DFT results

* gamma-trititanium pentaoxide, W_Ti center (site 1 of 2), 4.17% W: r²SCAN lattice constant a 10.14 Å, cell length b 4.999 Å, lattice constant c 7.227 Å, doped-site bond distance d_avg, averaged over the 6 nearest neighbours 2.066 Å, lattice volume change on a per-atom basis 0.185 %
* B8 aluminum monophosphide, Ir_Al center, 6.25% Ir: r²SCAN lattice constant a 3.605 Å, lattice constant c 5.643 Å, doped-site bond distance d_avg, averaged over the 6 nearest neighbours 2.474 Å, lattice volume change on a per-atom basis -0.647 %
* Zr5Ge3 (P63/mcm): r²SCAN lattice constant a 8.080 Å, lattice constant c 5.619 Å; vs measured: a = 7.99 Å
* KPbF2Br (C2/c), Ba substituting for K, 1 in 6: r²SCAN lattice constant a 5.963 Å, cell length b 13.48 Å, lattice constant c 5.799 Å, doped-site bond distance d_avg, averaged over the 4 nearest neighbours 2.610 Å, lattice volume change on a per-atom basis 2.814 %